Simulation summary

The Li_i–B_Si center in α-quartz SiO2 in #154 (charge 0, atom: O with 1 B at 1.52 Å, 1 Si at 1.61 Å and 1 Li at 1.87 Å, 1.5 Å from the defect) was studied in DFT-r2SCAN, where its net Bader charge on O in the ground state equals -1.61 e and its defect-induced change in the Bader charge on oxygen equals 0.01 e.